ZnAl3GeN5 in Cm | BEEF-vdW | total magnetic moment per atom: 0.00 μB/atom
Ga6Sb4O15 in P6_3mc, hexagonal | r2SCAN meta-GGA | cell volume per atom: 13.6 Å³ per atom
Ba5NiBi2 in Pnnm, orthorhombic | r²SCAN+rVV10 | volumetric mass density: 5.80 g cm⁻³ | cohesive energy E_c: 3.30 eV/atom | electronic density of states at the Fermi level N(E_F): 0.172 per eV per atom
SnTa2O6 in C2/c, (100) surface | r2SCAN meta-GGA | IP: 5.40 eV
ScTi2GeN2 in P63mc | r2SCAN meta-GGA | theoretical E_g: 0.00 eV
BaPd2Pt6HgSi8 in P1, triclinic | r2SCAN meta-GGA | heat of formation: -0.68 eV/atom
γ-Co2Zn11 | r2SCAN meta-GGA | total magnetic moment per atom: 0.11 μB/atom
FeO in I-4m2, tetragonal | r²SCAN+U | heat of formation: -1.37 eV/atom; vs expt.: FeO (wüstite, Fm-3m): formation enthalpy = -272 kJ/mol (298.15 K, actual composition about Fe0.95O)